[r2SCAN+rVV10] LaZnPO(100) surface [P4/nmm, No. 129], thickness t = 8.0 Å: surface formation energy = 1.16 J/m2
[SG4] Ta3Mo8(100) surface [C2/m, No. 12], thickness t = 11.3 Å (remark: doubtful: it includes the strain energy of another functional's geometry): surface formation energy = 3.83 J/m2
[BLYP] Tl2HfSe3(010) surface [P21/m, No. 11], thickness t = 4.0 Å (remark: doubtful: it includes the strain energy of another functional's geometry): surface formation energy = 0.03 J/m2
[PET-MAD-S 1.6 (machine-learned potential)] Ta5Mo2(0001) surface [R-3m, No. 166], thickness t = 13.0 Å: surface formation energy = 3.46 J/m2
[BEEF-vdW] Cd2ZnS2Te(010) surface [Cm, No. 8], thickness t = 6.2 Å (remark: doubtful: it includes the strain energy of another functional's geometry): surface formation energy = 0.32 J/m2
[DFT (LDA)] YScSb2(10-10) surface [P-3m1, No. 164], thickness t = 14.5 Å (remark: doubtful: it includes the strain energy of another functional's geometry): surface formation energy = 1.01 J/m2
[DFT-PBEsol] Zr2ZnN(11-20) surface [R-3m, No. 166], thickness t = 6.5 Å: surface formation energy = 2.00 J/m2
[DFT-HSE06] Pd5Au4Ag2(010) surface [P-1, No. 2], thickness t = 14.5 Å (remark: doubtful: it includes the strain energy of another functional's geometry): surface formation energy = 1.28 J/m2
[DFT-HSE06] Ba3Al2Sn2(100) surface [Immm, No. 71], thickness t = 9.1 Å (remark: doubtful: it includes the strain energy of another functional's geometry): surface formation energy = 0.75 J/m2
[DFT (LDA)] NbCoB2(010) surface [Pnma, No. 62], thickness t = 4.7 Å (remark: doubtful: it includes the strain energy of another functional's geometry): surface formation energy = 3.88 J/m2
[PET-OMat-S (machine-learned potential)] Hf2CuIn [I4/mmm], (100) surface, 8.8 Å film: surface formation energy = 1.47 J/m2
[N12] Hf2Au8Zn(010) surface [Immm, No. 71], thickness t = 9.8 Å (remark: doubtful: it includes the strain energy of another functional's geometry): surface formation energy = 1.27 J/m2
[DFT-HSE06] Sr2NH(10-10) surface [R-3m, No. 166], thickness t = 5.4 Å (remark: doubtful: it includes the strain energy of another functional's geometry): surface formation energy = 0.91 J/m2
[DFT-HSE06] MnIr2Ni6(100) surface [P-1, No. 2], thickness t = 8.6 Å (remark: not the ground state; doubtful: it includes the strain energy of another functional's geometry): surface formation energy = 2.33 J/m2
[r2SCAN+SOC] La3Al3Si [Imm2], (010) surface, 11.0 Å film (remark: doubtful: it includes the strain energy of another functional's geometry): surface formation energy = 1.18 J/m2
[r2SCAN+rVV10] V2Ni3(001) surface [Cmcm, No. 63], thickness t = 8.2 Å (remark: doubtful: it includes the strain energy of another functional's geometry): surface formation energy = 2.76 J/m2